First-principles data

r2SCAN on r2SCAN+rVV10 geometries predicts that a surface O atom (bonded to Hf, and to Hf of the adsorbate; accepting an H bond from O; level with the adsorbate-free surface's top heavy atom) beside the adsorbed product of the step O-Hf(NMe2)3* + O3 → O-Hf(NMe2)2(NMeCH2-OOOH)* (earlier: Hf(NMe2)4 binds at O-H and loses NMe2 as HNMe2) on surface-hydroxylated m-HfO₂(1̄11) (2.3 OH_t and 2.3 OH_br per nm²) (coverage = 0.76/nm2) (remark: the product may have lower forms) has a Bader charge on O in the ground state of -1.25 e and a net Bader charge of the core-ionized oxygen atom, core-hole charge included of -0.76 e.
r2SCAN ΔSCF predicts that an In atom (neighbours O at 2.05, 2.09, 2.19, 2.19, 2.20 and 2.26 Å; nearest metal Zn at 3.03 Å) in a-InGaZnO (In:Ga:Zn = 4:1:1) (sample 3, generated by quenching, no defect introduced) (remark: not checked against measurements; a learned potential made the glass) has an In 3d core-level binding energy shift relative to the In average in the defect-free film of -0.49 eV.
r2SCAN+rVV10//rev-vdW-DF2 predicts that adsorbed HI on Mo(110) with preadsorbed I at 6.2 atoms/nm² (1.12 nm² of surface per periodic cell) (remark: the same calculation in rev-vdW-DF2 missed its lab check on clean surfaces) has an adsorption energy E_ads (negative = bound) of -0.32 eV.
scalar-relativistic Hartree-Fock gives a single gas-phase pair of neutral Ca and Zr atoms (lowest state found, E(AB) − E(A) − E(B)) (remark: not checked against measurements) an interatomic potential at 1.2 Å of 63.32 eV, an interatomic potential at 1.3 Å of 44.05 eV, an interatomic potential at 1.4 Å of 30.99 eV, an interatomic potential at 1.5 Å of 21.95 eV, an interatomic potential at 1.6 Å of 15.64 eV and an interatomic potential at 1.8 Å of 8.145 eV.
r²SCAN predicts that a Ga atom (neighbours O at 1.83, 1.83 and 1.84 Å; H at 1.63 Å; nearest metal Ga at 2.79 Å; 1.63 Å from the defect) at an O vacancy holding one H (charge +1; as H on metal; the missing O was bonded to 2 Ga and 2 Zn; nearest metals Ga at 1.8 Å, Zn at 2.0 Å, Ga at 2.5 Å, Zn at 2.7 Å and Zn at 2.9 Å) in amorphous Ga-Zn oxide (Ga:Zn = 1:1) (remark: such values missed their lab check; a learned potential made the glass) has a C_Q(⁷¹Ga) of -16.3 MHz and a quadrupolar asymmetry parameter ηQ of 0.43.
optB88-vdW//r2SCAN+rVV10 gives the reaction Ru(tmm)(CO)3 → Ru(tmm)(CO)2* + CO (Ru(tmm)(CO)3 = tricarbonyl(trimethylenemethane)ruthenium) at a full inhibitor layer of methanesulfonic acid (bound by MeSO3H + OH* → CH3SO3* + H2O; 3.4 per nm²) on a-SiO₂ slab with 4.1 surface OH per nm² (cell footprint 1.45 nm²) (remark: not checked against measurements; one patch of a glass that a learned potential made; the slab has a lower form) a ΔE, separated reactants → adsorbed products of 1.17 eV and an energy of the separated products relative to the separated reactants of 1.53 eV.
r2SCAN + Landauer transport gives the Σ49 (853)[-111] symmetric tilt grain boundary in bcc W (remark: this method missed its lab check; may not be converged) an AR of 1.25 fΩ m², an average probability of electron reflection of 51.0 % and an area-normalized Landauer conductance of 0.4079 ×10¹⁵ S/m².
r2SCAN on r2SCAN+rVV10 geometries predicts that a Cl atom (bonded to Ta) of intact adsorbed TaCl5 on bare NiAl(110) (coverage 1.08 per nm²) (remark: a charge-transfer final state, so the main line may lie higher) has a net Bader charge of the core-ionized chlorine atom, core-hole charge included of 0.02 e and a number of electrons gained by the adsorbate on core-hole formation from Bader analysis, which overestimates the charge transfer of 0.87.
RPBE ΔSCF on r2SCAN+rVV10 geometries predicts that a W atom (bonded to 6 Cl) of intact adsorbed WCl6 on clean RuAl(110) surface (coverage = 1.00/nm2) (remark: its lab check passed, but had no case like this; its calibration, in a metal, may not carry over; at best metastable, as a reacted form is lower; less sure for a transition metal in a compound) has a binding energy of the W 4f7/2 photoemission line (zero at the Fermi level, calibrated using one measured line) of 32.62 eV.
HSE06//r2SCAN+rVV10 gives the reaction 1/2 H2(g) → H(surface) on bare buckled-dimer Si(100), p(2×2) cell, following hydrogen adsorption to 1.7 × 10¹⁴ cm⁻² (simulation cell with a 1.18 nm² cross-section parallel to the surface) (remark: r2SCAN+rVV10 missed its lab check on metals) a mean ΔE_rxn from zero up to this coverage of -1.06 eV.
RPBE predicts that NbAu2 in P6/mmm (remark: not checked against measurements; the lattice has imaginary phonons at 295 K in one or more functionals) has a product of bulk resistivity and electron mean free path for current along a, with constant mean free path of 31.1 ×10⁻¹⁶ Ω m², a ρ₀λ product along c (constant mean free path approximation) of 9.62 ×10⁻¹⁶ Ω m² and a ρλ averaged over directions at constant λ of 17.8 ×10⁻¹⁶ Ω m².
harmonic transition-state theory on r2SCAN+rVV10//rev-vdW-DF2 gives the C₂H₅* + O* → C₂H₄* + OH* step on the (101̄5) surface of Ru (remark: the same calculation in rev-vdW-DF2 missed its lab check on barriers) a log10 of the forward rate constant in site⁻¹ s⁻¹ at 200 °C and unit coverages of -1.5, a log10 of the forward rate constant in site⁻¹ s⁻¹ at 300 °C and unit coverages of 1.0, a log10 of the forward rate constant in site⁻¹ s⁻¹ at 400 °C and unit coverages of 2.9 and a base-10 logarithm of the per-site reverse rate constant in s⁻¹ at 300 °C and unit coverages of -0.3.
optB88-vdW//rev-vdW-DF2 gives the elementary step MoOCl₄* + SiCl₃* → MoOCl₃* + SiCl₄* on Si-terminated tetragonal MoSi₂(112) (remark: the same calculation in rev-vdW-DF2 missed its lab check; the surface itself rearranges; a lower path, on which other bonds change too, may exist; a much lower path may exist; further bonds break past the saddle) an Ea relative to separately adsorbed reactants of 1.86 eV.
ωB97M-V//ωB97X-D3(BJ) gives the gas-phase dissociation GeHEt2⁺ → GeHEt + C2H5⁺ (remark: not checked against measurements) an energy of dissociation at 0 K of 3.39 eV.
r²SCAN gives Cr incorporated on the Ti sublattice (Cr_Ti) in anatase titanium dioxide a m_loc(Cr), q = -1, PAW-sphere projection of 2.56 Bohr magnetons.
HSE predicts that a Si atom (bonded to 1 H at 1.53 Å and 3 O at 1.60 to 1.61 Å; bonded to the added H; 1.2 Å into the amorphous SiO2 from the interface) at an O vacancy with added H (charge +1; 0.4 Å into the amorphous SiO2 from the interface) in a stack of amorphous SiO₂/amorphous InGaZnO₄ heterostructure (remark: one small model of the interface) has a silicon partial atomic charge (IAO scheme, ground state) of 1.61 e.